When SC16 GaAs is calculated with PBE+D3, the calculated gap between the highest occupied and lowest unoccupied levels is 0.000 eV. When a ruthenium-for-copper substitution in LaCu2Ge2 (space group No. 139) (1 out of 10) is calculated with r²SCAN, the lattice parameter along the a axis is 4.234 angstrom, the c lattice constant is 10.15 angstrom, the average nearest-neighbor distance at the 4-coordinate dopant site is 2.447 angstrom and the change in average atomic volume is 0.602 %. In experiments on TiO2 (P42/mnm), the formation enthalpy is -945 kJ/mol, or -3.26 eV/atom (rutile, 298.15 K). We ran PW91 on rutile TiO2 (remark: doubtful: it includes the strain energy of another functional's geometry) and found that its enthalpy of formation is -3.15 eV per atom. We ran PBE on a (001) film of SnGeO4 (about 8 Å thick ({101} on the underlying tetragonal axes), with Se for the outermost O) and found that its ionization energy is 5.29 eV.